{"formula": "a-InGaZnO₄ model prepared by cooling at 270 K/ps", "case": "O atom (neighbours Ga at 1.88 Å (which has 4 O), Ga at 1.89 Å (4 O), Ga at 2.01 Å (4 O); 2.16 Å from the defect) at an O vacancy holding one H (charge +1; as H on metal; the missing O was bonded to 2 In and 2 Ga; nearest metals Ga at 1.8 Å, In at 2.1 Å, Ga at 2.3 Å, In at 2.5 Å and In at 3.6 Å)", "xc": "LAK on r²SCAN geometries", "remark": "such values missed their lab check; a learned potential made the glass", "quadrupole coupling C_Q of ¹⁷O [MHz]": 5.40, "field-gradient asymmetry η": 0.41}
{"formula": "Ga₂O₃ (amorphous)", "case": "O atom (bonded to 3 Ga; 3.35 Å from the defect) at interstitial H (charge -1; as a hydroxyl; nearest metals Ga at 2.2 Å, Ga at 2.7 Å, Ga at 3.0 Å, Ga at 3.2 Å and Ga at 3.3 Å)", "xc": "r²SCAN", "remark": "such values missed their lab check; a learned potential made the glass; metals trap two of the electrons, and in HSE06 such forms are almost never as stable as charge +1; includes a lasting rearrangement of the glass", "quadrupole coupling C_Q of ¹⁷O [MHz]": 4.65, "field-gradient asymmetry η": 0.38}